Simulation summary

Crystal; Space group; Case; Functional; Result
monoclinic BaYSnP₃; C2/m, no. 12; without spin polarization; DFT (r2SCAN); "volumetric mass density 4.38 g/cm3; energy of cohesion 4.30 eV/atom"
BaSc8C4; P21/m; -; DFT (r2SCAN); heat of formation -0.48 eV/atom
trigonal Cs₄Ca₄La₁₀Te₁₅; P3̄m1, no. 164; -; r2SCAN+rVV10; "Wulff-shape surface energy Σγ_hkl A_hkl/ΣA_hkl 0.31 J/m^2; relative area of the most exposed facet family in the Wulff construction 71 %; Wulff shape elongation 1"
monoclinic K₂Hf₄Zr₂C₃O₆; C2/m, no. 12; -; DFT (r2SCAN); magnetization M 0.00 Bohr magnetons per atom
rhombohedral Mg₆Hf₁₃N₁₉; R3̄, no. 148; -; DFT (r2SCAN); bulk modulus B 234 GPa
tetragonal RhZnAl₂; P4/mmm, no. 123; -; DFT (r2SCAN); atomic volume 14.0 Å^3/atom
Na2Cu(SO4)2; C2/m; (10-1) surface; r2SCAN+U+rVV10; surface energy 0.40 J/m^2
monoclinic Ba₃ZnSi₂; P2₁/c, no. 14; -; hybrid DFT (HSE06); heat of formation -0.36 eV/atom